Simulation summary

the decomposition of surface-bound MoO2Cl2 to surface-bound MoO2Cl and Cl on Mo(321) with 5.4 coadsorbed Al atoms per nm² (surface cell area 1.11 nm²) was studied in harmonic transition-state theory on r2SCAN+rVV10//rev-vdW-DF2 (remark: the same calculation in rev-vdW-DF2 missed its lab check on clean surfaces' barriers; may be too fast, as any rise to the separated fragments isn't counted), where its log10 of the reaction probability per collision from the gas (300 °C) equals 0.0.
the reaction H2O2* → 2 OH* on Rh(111) precovered with 1.3 hfac per nm² (1.57 nm² cell, hfac: hexafluoroacetylacetonate) was studied in harmonic transition-state theory on rev-vdW-DF2 (remark: this method missed its lab check on clean surfaces' barriers; any barrier to entering the layer is left out; the saddle is mainly another motion than the bond's breaking), where its log10 of the reaction probability per collision from the gas (300 °C, if the layer doesn't block it) equals 0.0.
HI* dissociation into H* and I* on PF3-covered Ru(0001) (PF3 coverage 2.9 nm⁻²) (surface cell area 1.02 nm²) was studied in harmonic transition-state theory on r2SCAN+rVV10//rev-vdW-DF2 (remark: the same calculation in rev-vdW-DF2 missed its lab check on clean surfaces' barriers; any barrier to entering the layer is left out; the saddle is mainly another motion than the bond's breaking), where its log10 of the reaction probability per collision from the gas (300 °C, if the layer doesn't block it) equals 0.0.